* C$_{17}$H$_{13}$NO$_2$ (P2$_1$, No. 4): r2SCAN+rVV10 energy of formation -0.10 eV/atom
* PdZnInGa (Cm, No. 8): r2SCAN energy of formation -0.28 eV/atom
* Li$_2$PbGeSe$_4$ (Cm, No. 8): r2SCAN energy of formation -0.85 eV/atom
* CuAg$_8$Ga$_2$ (C2/m, No. 12): r2SCAN energy of formation 0.04 eV/atom
* Tl$_4$FeF$_6$ (P4/mnc, No. 128): r2SCAN+U energy of formation -2.03 eV/atom
* TaNiAu (C2/m): r2SCAN energy of formation -0.18 eV/atom
* C$_4$H$_2$Ag$_2$O$_4$ (P2$_1$/c, No. 14): r2SCAN+rVV10 energy of formation -0.52 eV/atom
* AlTi$_3$S$_6$ (P-1, No. 2): r2SCAN energy of formation -1.48 eV/atom
* Sr$_3$Au$_2$Zn (Pnma, No. 62): r2SCAN energy of formation -0.62 eV/atom
* Mg$_4$TiTa$_3$N$_8$ (R-3m, No. 166): r2SCAN energy of formation -1.36 eV/atom
* LiAgPb$_2$Br$_6$ (R3, No. 146): r2SCAN+rVV10 energy of formation -1.03 eV/atom
* CaTe (P63/mmc): r2SCAN+rVV10 energy of formation -1.88 eV/atom; vs measured: CaTe (Fm-3m): formation enthalpy -63 kcal/mol
* Ag$_3$Cr(NH$_3$)$_6$(CN)$_6$·2H$_2$O (P-1, No. 2): r2SCAN+rVV10 energy of formation -0.26 eV/atom
* CaCuF$_4$ (Pnc2, No. 30): r2SCAN+U energy of formation -3.02 eV/atom
* Sr$_2$Pt$_2$GaSn$_3$ (Cm, No. 8): r2SCAN energy of formation -0.79 eV/atom
* PuSbO$_5$ (C2/c, No. 15): r2SCAN+U energy of formation -2.30 eV/atom